First-principles data

- tetragonal CuLiPd6Pt4 (space group #139): AM05 (remark: doubtful: it includes the strain energy of another functional's geometry) formation energy -0.08 eV per atom
- trigonal ordered Ta0.5Nb0.5SiC2 (space group #156): HSE (remark: doubtful: it includes the strain energy of another functional's geometry) formation energy -0.02 eV per atom
- tetragonal Cd2ZnZr2 (space group #139): r²SCAN formation energy -0.20 eV per atom
- FeAu2Cu (space group P4/mmm): r²SCAN formation energy 0.03 eV per atom
- orthorhombic AlSiYZn2 (space group #44): GGA-PBEsol formation energy -0.43 eV per atom
- Cs4K2Rb2SeS3 (space group Fmm2): PET-MAD-S 1.6+D3(BJ) (machine-learned potential) formation energy -1.28 eV per atom
- tetragonal Ca2LaRhSr (space group #123): MS-B86bl formation energy -0.24 eV per atom
- monoclinic AlCu6Ga2Mg3 (space group #12): r²SCAN formation energy -0.11 eV per atom
- rhombohedral KLi2Sb (space group #160): r²SCAN formation energy -0.68 eV per atom
- tetragonal BCCuY (space group #129): GGA-PBEsol formation energy -0.39 eV per atom
- monoclinic S4Sc3 (space group #12): WC (remark: doubtful: it includes the strain energy of another functional's geometry) formation energy -2.15 eV per atom
- trigonal KSi (space group #156): rev-vdW-DF2 formation energy 0.04 eV per atom
- monoclinic KO3Zr (space group #12): GGA-PBEsol (remark: doubtful: two programs disagree under PBEsol) formation energy -2.57 eV per atom
- tetragonal ErFTe (space group #129): SOGGA (remark: doubtful: it includes the strain energy of another functional's geometry) formation energy -2.46 eV per atom
- cubic CsF6Ta (space group #225): TM formation energy -3.24 eV per atom
- cubic Cu7P (space group #225): BLYP formation energy 0.09 eV per atom
- monoclinic ordered SrSb0.5As2.5 (space group #8): SevenNet-l3i5 (machine-learned potential) formation energy -0.55 eV per atom
- monoclinic CTaZr (space group #11): r2SCAN+SOC formation energy -0.68 eV per atom
- tetragonal Pt3Re (space group #139): MACE-MPA-0 (machine-learned potential) formation energy -0.03 eV per atom
- cubic AuBaCaP (space group #216): GGA-PBEsol formation energy -0.83 eV per atom
- hexagonal AgHf4N2Zn (space group #187): PBEsol+SOC (remark: doubtful: it includes the strain energy of another functional's geometry) formation energy -1.02 eV per atom
- In5N2PSbAs (space group Cm): r²SCAN formation energy -0.05 eV per atom
- trigonal Ba3O9Sc2Zr (space group #164): GGA-PBEsol formation energy -3.05 eV per atom
- tetragonal AsLaMgO (space group #129): r²SCAN formation energy -2.26 eV per atom